DFT results

formula; space group; system; method; formation energy per atom [eV/atom]
cubic zirconium germanide (ZrGe); Fm-3m, no. 225; without spin polarization; DFT-r2SCAN; -0.86
monoclinic In2 S12 Sc4 Sn1 Zn1; P21, no. 4; -; DFT-r2SCAN; -1.40
orthorhombic thallium silver uranium sulfide (TlAgUS3); Cmcm, no. 63; -; r2SCAN+rVV10; -1.08
trigonal niobium nitride (Nb5N6); P3112, no. 151; -; DFT-r2SCAN; -1.21
monoclinic ordered GeSe0.875S0.125; Cc, no. 9; -; optB86b-vdW; -0.23
orthorhombic niobium nickel silicide (Nb3Ni2Si); Imma, no. 74; -; DFT-r2SCAN; -0.39
Ti2SiTe2; R-3m; -; r2SCAN+rVV10; -0.69
K3LiMo3Se5; P-1; -; DFT-r2SCAN; -0.98
monoclinic silver beryllium gallium telluride (AgBeGaTe3); Cc, no. 9; -; r2SCAN+rVV10; -0.33
tetragonal Ba4 H1 Nb9 O16; P4/nmm, no. 129; -; DFT-r2SCAN; -2.68
LiMg11Zn4Te16; I-42m; -; DFT-r2SCAN; -0.88
Sr16AuZr7O30(O2); P1; -; r2SCAN0; -3.16
MnAuTe4; P21/c; -; DFT-r2SCAN; -0.18
tetragonal Fe-Ni compound Fe5Ni4; I4/mmm, no. 139; -; DFT-r2SCAN; -0.05
hexagonal magnesium osmium iodide (Mg3OsI8); P63mc, no. 186; -; HSE06+D3; -0.83
monoclinic Ag6 O7 Si2; C2/m, no. 12; -; DFT-r2SCAN; -1.28